When MgSe₂O₅(110) in Pbcn, #60 (outermost layer O, subsurface Mg, from the bulk band edges) is calculated with hybrid DFT (HSE06), the ionization potential is 7.1 eV.

When a neutral Te vacancy (V_{Te}) in GeTe in Pnma, #62 (Te-rich) is calculated with r2SCAN+rVV10, the unrelaxed formation energy is 2.70 eV and the change of net moment is 0.0 μB.